Calculated properties

rhombohedral ordered Ga0.25Al0.75Sb(11-20) slab (space group R3m), 8.8 Å film
functional: PET-OMat-S (machine-learned potential)
surface energy γ: 0.5 J m-2

O3-potassium chromium disulfide(11-20) slab, 3.6 Å film
functional: DFT-LDA
work function: 3.3 eV

monoclinic MoW2S6 (space group Cm), 2D sheet, 1 layer
functional: PBE+D3(BJ)
hole effective mass (harmonic mean over directions): 0.478 m0

trigonal TiCrSb2(10-10) slab (space group P-3m1), 3.5 Å film
functional: PET-OMat-S (machine-learned potential)
surface energy γ: 0.9 J m-2